ScYCs2S4 [P-3m1] / DFT-PBEsol / bulk modulus: 48 GPa
CuCa2Sr [P4mm] / DFT-PBEsol / bulk modulus: 23 GPa
Be2Si2P3Sb [C2] / DFT-HSE06 / bulk modulus: 89 GPa
InTaO2 [R-3m] / MACE-MPA-0 (machine-learned potential) / bulk modulus: 140 GPa
Ca4H3F5 [P-43m] / DFT-PBEsol / bulk modulus: 70 GPa
Sn3Ge8Pb [P3m1] / DFT (LDA) / bulk modulus: 58 GPa
AlCuTi2 [Amm2] / DFT-PBEsol / bulk modulus: 126 GPa
NaKC2N2 [C2/c] / DFT-PBEsol / bulk modulus: 18 GPa
SnCu2Ba [R-3m] / SevenNet-0 (machine-learned potential) / bulk modulus: 47 GPa
HfGa2Al [I4/mmm] / DFT-HSE06 / bulk modulus: 109 GPa
Be2SrP2 [P-3m1] / PET-OMAD-S+D3(BJ) (machine-learned potential) / bulk modulus: 85 GPa
Cu2HfMg [P4/mmm] / PET-OMat-S (machine-learned potential) / bulk modulus: 76 GPa